First-principles data

An O atom (neighbours Ga at 1.78 Å (which has 3 O), Ga at 1.90 Å (4 O), In at 2.26 Å (5 O); 2.83 Å from the defect) at an O vacancy (charge +2; the missing O was bonded to 1 In, 1 Ga and 2 Zn; nearest metals In at 2.2 Å, Ga at 2.4 Å, Zn at 2.4 Å, Zn at 2.5 Å and In at 3.6 Å) in non-crystalline InGaZnO₄ formed by cooling at 270 kelvin per picosecond was studied in r²SCAN with a full core hole (remark: such values missed their lab check; a learned potential made the glass), where its change in oxygen K-edge X-ray absorption onset energy from that of the same atom without the defect equals -1.18 eV and its shift in the center of gravity of the O K-edge absorption relative to the same atom without the defect equals -0.16 eV.
Within HSE06 at r²SCAN's lattice, a Hᵢ-C_O pair in corundum (Al₂O₃) (charge -1, C1 symmetry, local vibrational mode: the 2nd highest of 4, a bend or wag of H across its bond to C) is found to have a vibrational frequency in the harmonic approximation of 1163 cm-1.